Sr5P4 in Cmce, orthorhombic was studied in r2SCAN+rVV10, where its volume equals 28 A^3/atom.

Ga3AsTe3 in Cm, monoclinic was studied in r2SCAN+rVV10, where its density of states at the Fermi energy including spin-orbit interaction equals 0.003 per eV per atom.

Within r2SCAN+U, LiFeF6 in P42nm is found to have a nearest-neighbour bond length d(Fe–F) of 1.75 Å and a nearest-neighbour bond length d(Li–F) of 1.97 Å.

Within r2SCAN+rVV10, MgCl2·10H2O in C2/m is found to have a 2p orbital population per O atom (occupied states) of 5.0, an occupied O 2p band center relative to the valence band maximum of -3.60 eV, a 1s orbital population per H atom (occupied states) of 0.4, an occupied H 1s band center relative to the valence band maximum of -6.46 eV, a 3p orbital population per Cl atom (occupied states) of 5.6 and an occupied Cl 3p band center relative to the valence band maximum of -0.40 eV.

Within DFT (r2SCAN), Zn7Pd2Sc3 in R-3m, rhombohedral is found to have an enthalpy of formation of -0.5 eV atom⁻¹.

Within DFT (r2SCAN), Ti3CAsN in P-3m1, trigonal is found to have a principal component of the electric field gradient at the carbon site of 0.36 ×10²¹ V/m², a quadrupole asymmetry parameter for carbon of 0.00, a principal component of the electric field gradient at the arsenic site of -9.71 ×10²¹ V/m², a quadrupole asymmetry parameter for arsenic of 0.00, an As quadrupolar coupling constant CQ (absolute value) of 73.0 MHz and a highest-frequency As NQR line of 36.5 MHz.

VS2Br2 in C2/m, monoclinic was studied in r2SCAN+rVV10 shifted to the HSE06 gap, where its RI (long-wavelength limit) equals 2.45, its clamped-ion dielectric permittivity ε(∞) equals 6.02, its real part of the complex refractive index at 589 nm equals 2.64, its long-wavelength birefringence equals 0.210, its birefringence value (Δn) at λ = 589 nm equals 0.291 and its optical absorption edge at 1 μm⁻¹ (direct transitions only) equals 2.66 eV.

Within DFT (r2SCAN), In2AuEu in Cmcm, orthorhombic is found to have a principal component of the electric field gradient at the europium site of 8.93 ×10²¹ V/m², a quadrupole asymmetry parameter for europium of 0.59, a Eu quadrupolar coupling constant CQ (absolute value) of 195 MHz, a highest-frequency Eu NQR line of 55.2 MHz, a principal component of the electric field gradient at the indium site of 5.71 ×10²¹ V/m² and a quadrupole asymmetry parameter for indium of 0.59.